Formula	Symmetry	Method	Remark	Calculated band gap [eV]
Pt2SeS	Fmmm	HSE	doubtful: two programs disagree under PBEsol	1.41